Simulation summary

| Crystal | Space group | System | Functional | Maximum local spin moment [μB] |
|---|---|---|---|---|
| BaAl2V2O8 | P-3, #147 | on the lattice of BaAl2Zr2O8 | r²SCAN | 0.996 |
| Sr3HfFeRuO9 | P3m1 | - | HSE06 | 1.989 |
| Li3UO4 | I4/mmm | - | HSE06 | 1.076 |
| ordered CrSCl0.5I0.5 | Pmm2, #25 | - | LDA | 2.747 |